a learned potential, on a structure that it relaxed and DFT didn't gives Nb<sub>2</sub>Ru<sub>2</sub>Ir (space group #139) (partner: Cu(001)) a MLIP work of adhesion W<sub>ad</sub> with Cu(001) (MLIP-relaxed structure, no DFT relaxation) of 3.96 J/m^2, a wetting ratio with Cu(001) from a machine-learned potential (structure relaxed with that potential, not with DFT) of 1.04 and a specific interfacial energy with the (001) face of copper from an ML force field (geometry optimised by the force field rather than DFT) of 0.84 J/m^2. a learned potential, on a structure that it relaxed and DFT didn't gives ErTaIr6 (space group P4/mmm) (partner: Cu(001), face: (0 0 1)) a MLIP work of adhesion W<sub>ad</sub> with Cu(001) (MLIP-relaxed structure, no DFT relaxation) of 3.99 J/m^2 and a wetting ratio with Cu(001) from a machine-learned potential (structure relaxed with that potential, not with DFT) of 1.05. a learned potential, on a structure that it relaxed and DFT didn't predicts that TaIr<sub>6</sub>Ga (space group #225) (partner: Cu(001), face: (1 0 0)) has a MLIP work of adhesion W<sub>ad</sub> with Cu(001) (MLIP-relaxed structure, no DFT relaxation) of 4.11 J/m^2.